Computed values

Cu replacing Ni at the coincidence-site interface joining the (110) face of NiAl to the N-terminated (000-1) face of wurtzite AlN, one solute per 0.93 nm² of interface, lattice-matched at 8:11 surface cells with a 12.4° twist, mismatch strain of 3.7% and -2.7% taken up by AlN by RPBE (remark: the same calculation in r2SCAN missed its lab check; an idealized interface, with no sites tried inside the AlN; the conductor would break within itself first) -> change in Griffith work of interfacial separation per solute atom (Rice-Wang, negative if embrittling), solute on the NiAl fracture surface -0.06 eV
OH-terminated m-HfO2(-111) (terminal OH: 2.3 nm⁻², bridging OH: 2.3 nm⁻²), surface Hf atom (bonded to 6 O, and to F of the adsorbate; 1.6 Å below the adsorbate-free surface's top heavy atom) beside intact adsorbed SiMe3F, surface concentration Γ = 0.76 nm⁻² by r2SCAN ΔSCF on r2SCAN+rVV10 geometries (remark: its lab check passed, but had no case like this; at best metastable, as a reacted form is lower; less sure for a transition metal in a compound) -> ΔE_B(Hf 4f7/2) relative to the substrate line 0.36 eV, Hf 4f7/2 BE shift from the substrate line (initial-state part only) 0.23 eV, final-state relaxation term in BE(Hf 4f7/2) − BE(substrate Hf 4f7/2) 0.13 eV
3C-silicon carbide, B replacing Si paired with B replacing Si, 3C polytype, charge 0, Cs symmetry, local vibrational mode: the highest of 4, mainly a stretch of C-B by r2SCAN meta-GGA (remark: may lie within the host's longitudinal optical band) -> mode kinetic energy fraction on the defect B with the shorter nearest-neighbor B–C distance 0.44, mode KE fraction on one C (1.60 Å from defect B) 0.41, fraction of the mode's kinetic energy on a C atom 1.71 Å from the defect's B atom (larger fraction of 2 such atoms) 0.03, lesser of the fractional contributions to the mode kinetic energy from the 2 C neighbours 1.71 Å away from the B of the defect 0.02, angle of the eigenvector on the defect's B relative to ⟨111⟩, for the B with the shorter nearest B–C separation 24 deg
a shorted capacitor of tetragonal (P4mm) BaTiO3 (001) on SrO-ended SrRuO3(001) and under Pt(001), 17 cation planes thick, ending in TiO2, cubic perovskite SrRuO3 and fcc Pt strained to fit the film, abrupt single-domain model, polarized away from the top interface, reached by spontaneous reversal from the opposite polarity by HSE06 band edges on the r2SCAN+rVV10 line-up (remark: this method missed its lab check; sensitive to spin; a band edge is near the Fermi level in r2SCAN+rVV10, so carriers may spill into the film) -> E_C − E_F at the interface that the polarisation points away from 0.78 eV, electron barrier Φ_e at the interface with positive bound polarization charge 0.60 eV, Schottky barrier for holes Φ_Bp (P away from the contact) 2.55 eV, Schottky barrier for holes Φ_Bp (P toward the contact) 2.73 eV
[Cu(C4H2O4)(H2O)2]⁻ dissolved in water, T-shaped, singlet, ligand bound by 1 carboxyl O; ligand, in any protonation state: maleate by B3LYP-D4/C-PCM with no outer waters -> maximum harmonic vibrational wavenumber 3818 1/cm
the reaction (CH3)2NNH2* → N(CH3)2* + NH2* on Ru(0001) precovered with 1.9 (Cp) per nm², 1.59 nm² cell by harmonic transition-state theory on rev-vdW-DF2 (remark: this method missed its lab check on clean surfaces' barriers; any barrier to entering the layer is left out; may be too fast, as any rise to the separated fragments isn't counted) -> log₁₀ of the reaction probability per gas-surface collision at 300 °C, without blocking by the layer 0.0
16-formula-unit rock-salt MgO supercell with 1 Ti_Mg and 1 V_Mg, lowest-energy configuration found, zero stress, space group I4/mmm, pseudocubic axes with a ≤ b ≤ c by DFT (PBEsol) (remark: the same calculation in r2SCAN+rVV10 missed its lab check) -> soft-mode frequency along the a axis 229 1/cm, soft phonon frequency for polarization along b 229 1/cm, c-axis soft-mode frequency 314 1/cm, soft-mode fraction of the ionic dielectric constant along a 0.25, relative weight of the soft mode in the phonon part of the permittivity (E ∥ b) 0.25, fractional soft-mode contribution to ε_ion along c 0.33
amorphous In-Ga-Zn oxide (In:Ga:Zn = 1:3:6), Zn atom (bonded to 4 O; 2.95 Å from the defect) at an O vacancy holding two H (charge 0; as two H on metals; the missing O was bonded to 3 In and 1 Zn; nearest metals Zn at 2.3 Å, In at 2.3 Å, In at 2.4 Å, In at 2.5 Å and In at 3.0 Å) by LAK on r2SCAN geometries (remark: such values missed their lab check; a learned potential made the glass) -> ⁶⁷Zn quadrupole coupling C_Q (eQV_zz/h) 23.7 MHz
bare (001) surface of C54-TiSi2, surface Ti atom (bonded to 7 Si, and to N of the adsorbate; 0.3 Å above the adsorbate-free surface's top heavy atom) beside intact adsorbed W(NtBu)2(NMe2)2, surface concentration Γ = 0.64 nm⁻² by RPBE ΔSCF on r2SCAN+rVV10 geometries (remark: its lab check passed, but had no case like this; the thin slab distorts; the surface is metastable, as it has a lower form; partly dissociated, with a bond stretched by over 18%; its calibration, in a metal, may not carry over; a bond of the surface opens) -> Ti 2p3/2 core-level binding energy (CLBE, Fermi-level reference, aligned to one measured peak) 454.13 eV
non-crystalline In-Zn oxide of metal composition In:Zn = 1:1, O atom (bonded to 3 In and 1 Zn; 3.00 Å from the defect) at an O vacancy (charge 0; the missing O was bonded to 2 In and 2 Zn; nearest metals Zn at 1.7 Å, In at 1.8 Å, In at 2.1 Å, Zn at 2.3 Å and Zn at 3.0 Å) by LAK on r2SCAN geometries (remark: such values missed their lab check; a learned potential made the glass) -> ¹⁷O NMR quadrupolar coupling parameter C_Q -1.51 MHz
corundum (alumina), F replacing O paired with Hf replacing Al, q = -2 by r2SCAN meta-GGA (remark: such values missed their lab check) -> initial-state O 1s core-level binding energy shift relative to the pristine crystal for an atom 2.3 Å from the defect center -1.16 eV, initial-state O 1s core-level binding energy shift relative to the pristine crystal for an atom 2.5 Å from the defect center -0.99 eV, initial-state O 1s core-level binding energy shift relative to the pristine crystal for an atom 2.6 Å from the defect center -0.95 eV, initial-state E_B(defective) − E_B(pristine) for O 1s, averaged over 2 atoms 2.7 Å from the defect center -1.14 eV, O 1s binding energy shift from the defect-free crystal in the initial-state approximation, for one atom 3.0 Å from the defect centre (lower value of 2 site types at this distance) -1.03 eV, O 1s BE shift vs. defect-free bulk in the initial-state approximation (single atom 3.0 Å from the defect centre, higher-valued of 2 environments at this distance) -0.60 eV
intragranular diffusion of Au in bulk Rh by RPBE (remark: the same calculation in r2SCAN missed its lab check) -> activation energy for diffusion (including any defect formation energy) 3.19 eV